We ran PBE0-D3(BJ)/SMD//B3LYP-D4 on the aqueous cleavage of the Si-O bond of Si(CH3)3-OSi(OH)3 (a cluster model of a silylated oxide or low-k film) by two HF (extra explicit H2O: 3, etchant: 1 mol/L, preassociated, pathway: direct, no adduct) (remark: this method missed its lab check) and found that its Gibbs energy of the reactant complex relative to the separated reactants (25 °C) is 25.1 kJ/mol, its Gibbs energy of the transition state relative to the separated reactants (Si-F forms, Si-O breaks and 5 H transfers, 25 °C) is 96.7 kJ/mol and its Gibbs energy of the product complex relative to the separated reactants (25 °C) is 13.4 kJ/mol.
When rupture of the Si–O bond of SiF₃-OSiH₃ (a molecular model of SiO₂) by F⁻-assisted water attack in aqueous medium (3 added explicit waters, c(etchant) = 1 mol/L, along the associative path) is calculated with r2SCAN-D4/SMD//B3LYP-D4 (remark: this method missed its lab check), the Gibbs energy of the reactant complex relative to the separated reactants (25 °C) is 26.9 kJ/mol, the Gibbs energy of the first intermediate relative to the separated reactants (adduct, 25 °C) is -35.8 kJ/mol, the Gibbs energy of the second transition state relative to the separated reactants (Si-O forms, 25 °C) is -20.1 kJ/mol, the Gibbs energy of the second intermediate relative to the separated reactants (adduct, 25 °C) is -38.3 kJ/mol, the Gibbs energy of the third intermediate relative to the separated reactants (adduct, 25 °C) is -9.9 kJ/mol and the Gibbs energy of the fourth transition state relative to the separated reactants (Si-F breaks and H transfer, 25 °C) is 9.9 kJ/mol.
When the oxidation of the Ge–Sn bond in the GeSn cluster model GeF₃-SnH₃ by H₂O₂ in aqueous solution (3 extra explicit H2O, [etchant] = 1 M, multistep oxidation pathway) is calculated with r2SCAN-D4/SMD//B3LYP-D4 (remark: this method missed its lab check), the Gibbs energy of the reactant complex relative to the separated reactants (25 °C) is 21.7 kJ/mol, the Gibbs energy of the first intermediate relative to the separated reactants (with the bond whole, 25 °C) is 25.7 kJ/mol, the Gibbs energy of the second transition state relative to the separated reactants (Ge-O forms and Sn-O breaks, 25 °C) is 34.3 kJ/mol, the Gibbs energy of the second intermediate relative to the separated reactants (adduct, 25 °C) is 22.5 kJ/mol, the Gibbs energy of the third transition state relative to the separated reactants (Sn-O forms, Ge-Sn breaks and Ge-O breaks, 25 °C) is 71.0 kJ/mol and the Gibbs energy of the third intermediate relative to the separated reactants (with the bond broken and nothing in its place, 25 °C) is 24.8 kJ/mol.
We ran ωB97M-V/SMD//B3LYP-D4 on aqueous-phase silicon–nitrogen bond scission by two HF in silicon nitride modeled as the Si(NHSiH₃)₂(OH)-NHSiH₃ cluster (1 M pre-complexed etchant, +3 explicit H2O, associative route) (remark: this method missed its lab check) and found that its Gibbs energy of the reactant complex relative to the separated reactants (25 °C) is 18.9 kJ/mol, its Gibbs energy of the first transition state relative to the separated reactants (Si-F forms and H transfer, 25 °C) is 39.6 kJ/mol, its Gibbs energy of the intermediate relative to the separated reactants (adduct, 25 °C) is -0.5 kJ/mol, its Gibbs energy of the second transition state relative to the separated reactants (Si-N breaks, 25 °C) is 0.3 kJ/mol and its Gibbs energy of the product complex relative to the separated reactants (25 °C) is -53.9 kJ/mol.
We ran r2SCAN-D4/SMD//B3LYP-D4 on the aqueous cleavage of the Hf-O bond of HfF3-OSi(OH)3 (a cluster model of a silicate of Hf) by F⁻ (3 further explicit waters, etchant at 1 mol/L, a path on which the metal first binds the new group) (remark: this method missed its lab check; includes the metal's uptake of water; the metal may hold too few waters; forms with a further bridge, which can be much lower, were left out) and found that its Gibbs energy of the reactant complex relative to the separated reactants (25 °C) is -102.3 kJ/mol, its Gibbs energy of the first transition state relative to the separated reactants (Hf-F forms, 25 °C) is -65.2 kJ/mol, its Gibbs energy of the first intermediate relative to the separated reactants (with the bond whole and a new group other than water on the metal, 25 °C) is -122.9 kJ/mol, its Gibbs energy of the second transition state relative to the separated reactants (2 H transfers, 25 °C) is -97.4 kJ/mol, its Gibbs energy of the second intermediate relative to the separated reactants (with the bond whole and a new group other than water on the metal, 25 °C) is -99.0 kJ/mol and its Gibbs energy of the product complex relative to the separated reactants (25 °C) is -104.9 kJ/mol.
When the breaking in water of the zirconium–oxygen bond of Zr(OH)₃-OZr(OH)₃, a cluster mimicking ZrO₂, by NH₂OH binding through its own oxygen (microsolvated by 3 additional H2O, c(etchant) = 1 mol/L, direct path without an adduct) is calculated with PBE0-D3(BJ)/SMD//B3LYP-D4 (remark: this method missed its lab check; includes the metal's uptake of water; the metal may hold too few waters; forms with a further bridge, which can be much lower, were left out), the Gibbs energy of the reactant complex relative to the separated reactants (25 °C) is -58.1 kJ/mol, the Gibbs energy of the transition state relative to the separated reactants (Zr-O forms and Zr-O breaks, 25 °C) is -12.9 kJ/mol and the Gibbs energy of the product complex relative to the separated reactants (25 °C) is -35.6 kJ/mol.
We ran ωB97M-V/C-PCM//B3LYP-D4 on the aqueous cleavage of the Si-O bond of Si(OSiH3)2(CH3)-OSiH3 (a cluster model of a low-k organosilicate) by HO2⁻ (keeping its O-O bond) (3 added explicit waters, c(etchant) = 1 mol/L, along the associative path) (remark: this method missed its lab check) and found that its Gibbs energy of the reactant complex relative to the separated reactants (25 °C) is 32.2 kJ/mol, its Gibbs energy of the first transition state relative to the separated reactants (Si-O forms, 25 °C) is 47.4 kJ/mol, its Gibbs energy of the intermediate relative to the separated reactants (adduct, 25 °C) is 15.4 kJ/mol, its Gibbs energy of the second transition state relative to the separated reactants (Si-O breaks, 25 °C) is 51.5 kJ/mol and its Gibbs energy of the product complex relative to the separated reactants (25 °C) is 16.5 kJ/mol.
When Si–Ge bond cleavage in Si(GeH₃)(OH)₂-GeH₃ (SiGe cluster model) by OH⁻ and N(CH₃)₄⁺ in aqueous solution (1 M pre-complexed etchant, +3 explicit H2O, associative route) is calculated with r2SCAN-D4/SMD//B3LYP-D4 (remark: this method missed its lab check), the Gibbs energy of the reactant complex relative to the separated reactants (25 °C) is -26.5 kJ/mol, the Gibbs energy of the first transition state relative to the separated reactants (Si-O forms, 25 °C) is 26.0 kJ/mol, the Gibbs energy of the first intermediate relative to the separated reactants (adduct, 25 °C) is -9.1 kJ/mol, the Gibbs energy of the second transition state relative to the separated reactants (Si-Ge breaks, 25 °C) is -2.5 kJ/mol, the Gibbs energy of the second intermediate relative to the separated reactants (with the bond broken and a new group on the center, 25 °C) is -51.4 kJ/mol and the Gibbs energy of the third transition state relative to the separated reactants (H transfer, 25 °C) is -47.7 kJ/mol.
We ran PBE0-D3(BJ)/SMD//B3LYP-D4 on the reaction in water of the HF₂⁻ anion with the silicon nitride model compound SiF₃-NHSiH₃ to break the Si–N bond (3 added explicit waters, c(etchant) = 1 mol/L, along the associative path) (remark: this method missed its lab check) and found that its Gibbs energy of the reactant complex relative to the separated reactants (25 °C) is 22.6 kJ/mol, its Gibbs energy of the first intermediate relative to the separated reactants (adduct, 25 °C) is -16.5 kJ/mol, its Gibbs energy of the second intermediate relative to the separated reactants (adduct, 25 °C) is -3.3 kJ/mol, its Gibbs energy of the third transition state relative to the separated reactants (Si-O forms, 25 °C) is 4.2 kJ/mol, its Gibbs energy of the third intermediate relative to the separated reactants (adduct, 25 °C) is -43.6 kJ/mol and its Gibbs energy of the fourth transition state relative to the separated reactants (Si-N breaks and H transfer, 25 °C) is -20.3 kJ/mol.
We ran ωB97M-V/SMD//B3LYP-D4 on the aqueous cleavage of the B-O bond of B(OH)2-OPO(OH)2 (a cluster model of borophosphosilicate glass) by OH⁻ (3 added explicit waters, c(etchant) = 1 mol/L, along the associative path) (remark: this method missed its lab check) and found that its Gibbs energy of the reactant complex relative to the separated reactants (25 °C) is -85.2 kJ/mol, its Gibbs energy of the first transition state relative to the separated reactants (B-O forms, 25 °C) is -62.4 kJ/mol, its Gibbs energy of the first intermediate relative to the separated reactants (adduct, 25 °C) is -69.9 kJ/mol, its Gibbs energy of the second intermediate relative to the separated reactants (adduct, 25 °C) is -76.2 kJ/mol, its Gibbs energy of the third transition state relative to the separated reactants (B-O breaks, 25 °C) is -61.4 kJ/mol and its Gibbs energy of the product complex relative to the separated reactants (25 °C) is -98.1 kJ/mol.
When the aqueous cleavage of the Si-Si bond of SiH(OH)-SiH2 in the ring SiH(OH)(SiH2)3 (a cluster model of amorphous silicon) by water (in neat water with 3 additional explicit waters, direct route without adduct formation) is calculated with PBE0-D3(BJ)/SMD//B3LYP-D4 (remark: this method missed its lab check), the Gibbs energy of the reactant complex relative to the separated reactants (25 °C) is 12.0 kJ/mol, the Gibbs energy of the first transition state relative to the separated reactants (Si-O forms, Si-Si breaks and H transfer, 25 °C) is 64.8 kJ/mol, the Gibbs energy of the intermediate relative to the separated reactants (with the bond broken and a new group on the center, 25 °C) is 21.8 kJ/mol, the Gibbs energy of the second transition state relative to the separated reactants (2 H transfers, 25 °C) is 22.1 kJ/mol and the Gibbs energy of the product complex relative to the separated reactants (25 °C) is -110.9 kJ/mol.
When the aqueous cleavage of the Si-C bond of Si(OH)3-C≡CH (a cluster model of a low-k film, as made or after a plasma) by water (microsolvated by 3 additional waters, in pure water, associative channel) is calculated with ωB97M-V/SMD//B3LYP-D4 (remark: this method missed its lab check), the Gibbs energy of the reactant complex relative to the separated reactants (25 °C) is 11.2 kJ/mol, the Gibbs energy of the first transition state relative to the separated reactants (Si-O forms and 2 H transfers, 25 °C) is 83.2 kJ/mol, the Gibbs energy of the intermediate relative to the separated reactants (adduct, 25 °C) is 77.0 kJ/mol, the Gibbs energy of the second transition state relative to the separated reactants (Si-C breaks and 2 H transfers, 25 °C) is 102.0 kJ/mol and the Gibbs energy of the product complex relative to the separated reactants (25 °C) is -50.2 kJ/mol.